Calculated properties

formula  space group  system  method  remark  result
Zr3AuN  Pm-3m  -  MACE-MPA-0 (machine-learned potential)  -  min. optical phonon freq. at Γ (imag. as negative) 70.75 1/cm
AgCaPd2Pt2  Imm2, #44  -  SevenNet-0 (machine-learned potential)  -  V/N 18.2 A^3/atom
AuBS2  I-42d, #122  -  GGA-PBEsol  -  V/N 15.6 A^3/atom
antiperovskite Mn4N  Pm-3m, #221  uniaxially strained by +1.5% along [001], zero transverse strain  GGA-PBEsol  doubtful; without LO-TO splitting  highest phonon wavenumber at q = 0 (without LO–TO splitting) 653 1/cm
Pb3ZnS2Se2  R3m  on the lattice of Pb3CdS2Se2  TASK  -  computed smallest direct gap 1.623 eV
F6LiNaSn2  R3, #146  -  PET-MAD-S 1.6 (machine-learned potential)  -  min. optical phonon freq. at Γ (imag. as negative) 46.33 1/cm
Hf3SSe3Te2  P1, #1  -  r2SCAN+D3(BJ)  -  mixing enthalpy with respect to R3 Hf3SSe5 and R3 Hf3STe5 6.837 meV/atom
CsNa2SSbSe3  Cm, #8  -  GGA-PBEsol  -  total (electronic + ionic) dielectric constant 8.2
AcF6Ga  R-3m, #166  external pressure of 12 GPa  r2SCAN50  -  computed electronic band gap 13.45 eV
FrCs4HBr4  I4/m  +3% uniaxial strain along [100], other dimensions held  PET-MAD-S 1.6 (machine-learned potential)  -  min. optical phonon freq. at Γ (imag. as negative) -48.45 1/cm
B4CO4  I-4, #82  external pressure of 2.5 GPa  HSE06+BSE  -  n(589 nm) with excitonic effects 1.953
C4CaHgN4S4  I-4, #82  -  GGA-PBEsol  -  computed electronic band gap 2.53 eV